First-principles data

PBEsol on HSE06 geometries run on aluminium nitride, pair made of a substitutional Mg impurity at the Al site and a substitutional Zr impurity at the Al site, charge +1, spin 1/2, about Cs symmetry, nucleus: Mg with 4 N at 1.99 to 2.18 Å, part of the defect, 2.18 Å from the atom with the most spin finished: ²⁵Mg nuclear quadrupole coupling constant = 13.7 MHz, spin density integrated over the atom's Voronoi cell = 0.021 electrons
HSE run on monoclinic hafnium(IV) oxide (P2₁/c, No. 14), pair made of a substitutional Ba impurity at the Hf site and the Cu interstitial, charge 0, spin 1/2, about C1 symmetry, nucleus: O with 1 Cu at 1.93 Å and 3 Hf at 2.11 to 2.22 Å, 1.93 Å from the atom with the most spin finished: ¹⁷O isotropic hyperfine coupling constant = -40.6 MHz, axial component of the ¹⁷O hyperfine tensor, (A∥ − A_iso)/2 = -16.7 MHz, ¹⁷O NQCC = -3.18 MHz, asymmetry parameter η = 0.87, spin density integrated over the atom's Voronoi cell = 0.092 electrons, atomic s spin population ρs (PAW sphere) = 0.005 electrons
ωB97M-V//ωB97X-D3(BJ) run on gas-phase dissociation Ga(OH)(Me-amd)2⁺ → Ga(Me-amd)2 + OH⁺, Me-amd: N,N'-dimethylacetamidinato (remark: not checked against measurements) finished: ΔE of dissociation at 0 K = 10.57 eV
r²SCAN on HSE06 geometries run on anatase titanium(IV) oxide (I4₁/amd, No. 141), substitutional Cr impurity at the Ti site, charge +1, spin 1/2, about Cs symmetry, nucleus: O with 1 Cr at 1.63 Å and 2 Ti at 2.24 to 2.35 Å, 1.63 Å from the atom with the most spin finished: ¹⁷O NQCC = 1.92 MHz, spin density integrated over the atom's Voronoi cell = -0.142 electrons